* ordered RbSnCl2.5Br0.5 [#65]: DFT (LDA) average electron effective mass 0.10 m0
* Bi5 Pb3 Sb1 Te12, two-dimensional crystal: DFT-PBEsol average electron effective mass 0.09 m0
* HfZrGe2O8 [I-4m2]: RPBE average electron effective mass 0.47 m0
* Bi1 S1 Sb1 Te2, two-dimensional crystal: SCAN average electron effective mass 0.11 m0
* As2 Ge1 Pb1 [#8], two-dimensional crystal, layer number N = 1: PBE+D3(BJ) average electron effective mass 0.19 m0
* Al1 Lu1 O3 [#161]: DFT-PBE average electron effective mass 0.37 m0
* Gd4 Lu3 O12 Sc1 [#2]: DFT-PBE (remark: doubtful) average electron effective mass 6.60 m0
* ordered BiSbSe0.5S0.5Te2 [#8]: LAK average electron effective mass 0.15 m0